- Sr$_4$GdBiO$_8$ (strontium gadolinium bismuth oxide) (space group #10): r2SCAN effective hole mass parallel to b 1.3 mₑ, a-axis hole mass m$_h$,a 14 mₑ
- CaUAs$_2$ (calcium uranium arsenide) (space group #166): r2SCAN+rVV10 effective hole mass parallel to the ab plane 2.3 mₑ, hole mass parallel to the c-axis 12 mₑ